DFT results

- RbCdGeAs2 [P-1], -3.6% uniaxial strain along [100], other dimensions held: GGA-PBE me* 0.38 m_0
- rhombohedral GaBAsP [R3m, No. 160], uniaxial [11̄00] strain of +1.5%: rev-vdW-DF2 total energy per atom referenced to zero strain 2.036 meV atom⁻¹, uniaxial tensile stress (negative in compression) 2.546 GPa